cubic palladium [No. 225] was studied in GGA-PBEsol, where its electronic DOS in a window of about ±0.2 eV centered on the Fermi energy equals 2.138 states/eV per atom, its mean carrier speed at the Fermi energy equals 2.963 10⁵ m/s, its VRH shear modulus G equals 52.65 GPa, its polycrystalline Young's modulus (Hill) equals 145.5 GPa, its C11 equals 245.1 GPa and its C12 equals 185.0 GPa. Experiment gives it a shear modulus of 48.3 GPa, a Young's modulus of 117 GPa (cold worked), a C11 of 227 GPa (single crystal) and a C12 of 176 GPa (cubic, single crystal, 298 K, adiabatic).
Within RPBE, monoclinic Mo2WZrN4 [No. 10] (uniaxial strain ∥ [010]: -1.5%) is found to have an electronic DOS in a window of about ±0.2 eV centered on the Fermi energy of 0.456 states/eV per atom.
Within optB88-vdW, SnGe [Imm2] is found to have a cell volume per atom of 31 A^3/atom.
Within PET-OMat-S (machine-learned potential), trigonal Al10TaW [No. 149] is found to have a formation energy per atom of -0.2 eV/atom.
Within GGA-PBE, YScAlN3 [P3m1] is found to have a min. optical phonon freq. at Γ (imag. as negative) of 145.1 cm-1.
tetragonal GaIn5P6 [No. 115] was studied in r²SCAN, where its harmonic mean of the directional hole effective masses equals 0.184 m_e.
Within LDA (VWN), monoclinic Sn2In2Cu [No. 15] (uniaxial strain ∥ [010]: -4.5%) is found to have an electronic DOS in a window of about ±0.2 eV centered on the Fermi energy of 0.404 states/eV per atom.
trigonal Zr3HfN4 [No. 164] (ordered, space group P-3m1, 12% unlike pairs) was studied in WC (remark: doubtful: it includes the strain energy of another functional's geometry), where its ΔE vs. P-6m2 order equals 0.667 meV atom⁻¹.
tetragonal PbSnSr2O6 [No. 99] was studied in SevenNet-0 (machine-learned potential), where its cell volume per atom equals 15 A^3/atom.
Within GFN1-xTB (tight binding), Co3NiSi8 [Cmmm] (+0.5% biaxial strain in the (001) plane) is found to have a strain-induced change in total energy of 0.311 meV atom⁻¹ and a ⟨σ∥⟩ (tension positive) of 0.789 GPa.
trigonal W4S5Se3 [No. 156] (-3% (0001) biaxial strain) was studied in MACE-MPA-0+D3(BJ) (machine-learned potential), where its cell volume per atom equals 18 A^3/atom.
Within SevenNet-l3i5+D3(BJ) (machine-learned potential), rhombohedral BiSb3Se6 [No. 160] is found to have a formation energy per atom of -0.3 eV/atom.